Simulation summary

Crystal & System & Functional & Remark & Result \\
\hline
Si(100)-(2×1), with one H on each dimer atom & band of the C-H stretch of CH2 bonded to C and N (the higher in wavenumber of 2 such; one mode per cell) at the reacting site after the step Si-H* + Hf(NEtMe)4 → Si-NEtMe* + HfH(NEtMe)3, 1.2 nm² cell & r²SCAN+rVV10 & the product may have lower forms & ν̃_harm 2993 1/cm; Morse-estimated fundamental ν$_{01}$ 2853 1/cm; harmonic frequency ω of the deuterated analog (D for H) 2213 1/cm \\
a-SiO$_2$ terminated by OH at an areal density of 4.1 nm⁻² & band of the bend of OH bonded to Si (mixed with the antisymmetric Si-O stretch of O bonded to two Si; the 2nd highest in wavenumber of 3 such; one mode per cell) at the reacting site before the step O-H* + O-SiMe2(NMe2)* → (O)2SiMe2* + HNMe2 (earlier: SiMe2(NMe2)2 binds at O-H and loses NMe2 as HNMe2), cell covering 1.5 square nanometres & PBEsol & such values missed their lab check in r2SCAN+rVV10; one small patch, and a learned potential made the glass & ν̃_harm 1120 1/cm \\